Computed values

Formula; Symmetry; Method; Remark; Magnetic moment [μB/atom]
hexagonal C₂ScW; P6₃/mmc, no. 194; DFT (r2SCAN); -; 0.0
rhombohedral InScSe₆Si₂; R3, no. 146; r2SCAN+rVV10; -; 0.0
Ir3Pd3Pt4H2; P-4m2; DFT (r2SCAN); -; 0.0
hexagonal HS₄Ta₂; P-6m2, no. 187; r2SCAN+rVV10; the magnetic order is undecided; 0.1
monoclinic CsO₄RbSc₂; Pm, no. 6; DFT (r2SCAN); -; 0.0
trigonal BPt₂; P-3m1, no. 164; DFT (PBE); -; 0.0
cubic C₃NTh₄; Pm-3m, no. 221; DFT (r2SCAN); -; 0.0
orthorhombic BaInTe₃Y; Imm2, no. 44; DFT (PBE); -; 0.0
tetragonal AgAuBaSb₂; P4/nmm, no. 129; DFT (r2SCAN); -; 0.0
orthorhombic Br₃RbSr; Pnma, no. 62; DFT (r2SCAN); -; 0.0
Th4Si3; I-43d; DFT (r2SCAN); -; 0.0
rhombohedral CoIrO₂; R-3m, no. 166; r2SCAN+U; -; 0.0